First-principles data

compound & space group & method & cell volume per atom [Å3/atom] \\
\hline
TiV$_4$As$_3$ & Pnma & PBEsol & 14.1 \\